Calculated properties

Task: estimate the HSE06 on r2SCAN geometries result for a Ga atom (bonded to 5 O; to 4 O without the defect; 2.44 Å from the defect) at interstitial H (charge +1; as a hydroxyl; nearest metals Ga at 2.4 Å, In at 2.7 Å, Ga at 2.8 Å, Zn at 2.9 Å and In at 3.5 Å) in amorphous InGaZnO4 of low density (5.53 g/cm³) (remark: such values missed their lab check; a learned potential made the glass).
Answer: quadrupole interaction constant C_Q of the ⁷¹Ga nucleus 33.6 MHz